Computed values

wurtzite cadmium(II) telluride (10-10), 7.9 Å thick by DFT-PBEsol → EA 3.88 eV; vs experimental value: CdTe (F-43m): electron affinity = 4.28 eV (p-type)
CGe4Si3 (11-20) (P3m1), 7.5 Å thick by DFT (LDA) → EA 4.69 eV